DFT results

PBEsol on r²SCAN geometries predicts that bismuth in place of an titanium atom in amorphous TiB₂ (unweighted average over sites) (remark: not checked against measurements; a learned potential made the glass; other atoms move most in some hops; sites were chosen for an easy hop of the host's atom) has a vacancy exchange barrier with a neighboring Ti vacancy of 1.52 eV.
PBEsol on r²SCAN geometries predicts that bismuth in place of an titanium atom in amorphous Ti₄₇N₃₃O₂₀ (unweighted average over sites) (remark: not checked against measurements; a learned potential made the glass; other atoms move most in some hops; some hops don't start from their lowest state; only 2 sites gave a value; sites were chosen for an easy hop of the host's atom) has a vacancy exchange barrier with a neighboring Ti vacancy of 0.28 eV.